## pyrite-type magnesium dioxide, Pt_{Mg} center, doped with 25% platinum
GGA-PBEsol results
total spin magnetic moment of the cell: 1.991 μ_B
maximum spin magnetic moment on a single atom: 0.294 μ_B

## Ga3AlP2As2 (space group P-4m2), Ge_{As} center, substitution level 1/8
EV93 results
calculated maximum gap around the Fermi energy: 1.328 eV
calculated HOMO-LUMO gap: 0.000 eV

## tricalcium dinitride (Ca3N2) (space group P-3m1)
SevenNet-l3i5+D3(BJ) (machine-learned potential) results
formation energy per atom: -0.9 eV/atom
experiment: Ca3N2 (hexagonal): formation enthalpy = -432 kJ/mol

## La5Ag2Zn intermetallic (space group I4/mcm), neutral La_{Ag} center, 32-atom supercell, elemental reference states
MACE-MPA-0 (machine-learned potential) results
formation energy E_f: 0.8 eV

## Na3AgAu2C6 (sodium silver gold carbide) (space group C2/m)
HSE results
calculated E_g: 2.1 eV

## AuCu3 intermetallic (space group P6_3/mmc), Co_{Cu} center, substitution level 1/18
HSE results
substitutional energy: 0.1 eV

## Mg4YAu5 (space group P4/mmm), Cd substituting for Mg (next to 8 Au and 6 Mg), 1 in 16
LDA results
remark: doubtful: it includes the strain energy of another functional's geometry
substitutional energy: 0.8 eV

## Cs2Li4AsSb (space group Pmm2), neutral O_{i} center, 32-atom simulation cell
AM05 results
calculated maximum gap around the Fermi energy: 0.877 eV
calculated HOMO-LUMO gap: 0.877 eV

## CsC (cesium carbide) (space group Pnma), (010)-oriented surface, d_slab = 7.4 Å
HSE results
remark: doubtful: the cells may differ in a second way, such as a distortion that only some of them made, so their differences needn't come from the stated change
ionization energy: 3.4 eV

## VW3Cr4 (space group P4/mmm), (110) surface, 10.5 Å film
r²SCAN results
average distance from each atom to its closest neighbor: 2.515 angstrom
slab thickness between the outermost nuclei: 8.433 angstrom
shortest nearest-neighbor distance: 2.443 angstrom

## BaMgS2 (barium magnesium sulfide) (space group Pmmn)
r²SCAN results
average electron effective mass: 0.49 mₑ

## BaCu3O4 (barium copper oxide) (space group Cmmm), Bi_{Cu} center (site 2 of 2), substitution level 1/12
r2SCAN+D4 results
remark: doubtful: the moment doesn't fit the electron count, so bands are partly filled on this k-mesh
total spin magnetic moment of the cell: 3.632 μ_B
maximum spin magnetic moment on a single atom: 0.557 μ_B

## ScPd2In7 (space group I4/mmm), (100) surface, 4.5 Å film
LDA results
electronic DOS in a window of about ±0.2 eV centered on the Fermi energy: 0.690 states/eV per atom

## Lu2ScAlO6 (space group R3), Hf substituting for Sc, 1 in 4
BEEF-vdW results
remark: doubtful: it includes the strain energy of another functional's geometry
substitutional energy: 1.6 eV

## Sc2InN (space group P63/mmc)
HSE results
remark: doubtful: it includes the strain energy of another functional's geometry
formation energy per atom: -1.3 eV/atom

## rocksalt magnesium selenide
vdW-DF2 results
median energy of optical transitions: 5.227 eV

## ordered Zr0.2Ti0.8Fe (space group P4/mmm)
GGA-PBEsol results
electronic DOS in a window of about ±0.2 eV centered on the Fermi energy: 0.442 states/eV per atom
shear modulus (VRH average): 88.67 GPa
E_Hill: 231.9 GPa
elastic constant C11: 380.7 GPa
elastic constant C12: 99.04 GPa
elastic constant C13: 119.5 GPa

## In3Ga4P5As2 (space group Cm), neutral F_{i} center, 42-atom simulation cell
vdW-DF-cx results
remark: doubtful
total spin magnetic moment of the cell: 0.292 μ_B
maximum spin magnetic moment on a single atom: 0.068 μ_B

## CsSnSb (cesium tin antimonide) (space group C2/m), neutral V_{Sb} center, 36-atom supercell, elemental reference states
HSE results
remark: doubtful: it includes the strain energy of another functional's geometry
formation energy E_f: 0.9 eV

## AuCuF6 (gold copper fluoride) (space group P2_1/c), (010)-oriented surface, d_slab = 5.5 Å
r²SCAN results
calculated minimum direct band gap: 0.524 eV

## dimagnesium silicate (Mg2SiO4) (space group P-3m1), Ga_{Si} center, substitution level 1/6
r²SCAN results
total spin magnetic moment of the cell: 1 μ_B
maximum spin magnetic moment on a single atom: 0.207 μ_B

## RuIr2Si2 (ruthenium iridium silicide) (space group P-3m1), (10-11)-oriented surface, d_slab = 11.4 Å
MACE-MPA-0 (machine-learned potential) results
surface energy per unit area: 2.1 J m-2

## Mg3Ag3Zn2 (space group Immm)
GGA-PBEsol results
bulk elastic modulus: 75 GPa

## EuAgSeF(101) (space group P4/nmm), d_slab = 11.1 Å
SevenNet-l3i5 (machine-learned potential) results
surface energy per unit area: 0.5 J m-2